Calculated properties

PET-OMat-S (machine-learned potential) run on Ge3C (Imm2) finished: shear modulus (Hill average) = 24.06 GPa, Young's modulus (Hill average) = 64.58 GPa, Poisson's ratio (Hill average) = 0.342, Vickers hardness (empirical estimate) = 3.633 GPa, longitudinal speed of sound in a polycrystal = 4.347 km/s, transverse speed of sound in a polycrystal = 2.130 km/s